Computed values

crystal & space group & method & remark & mixing enthalpy with respect to Fm$\bar{3}$m MgSe and Fm$\bar{3}$m SrSe [meV atom⁻¹] \\
\hline
SrMgSe$_{2}$ & P4/mmm, tetragonal & PET-OMAD-S (machine-learned potential) & doubtful: the cell and its end members may not have kept one structure & 143.5 \\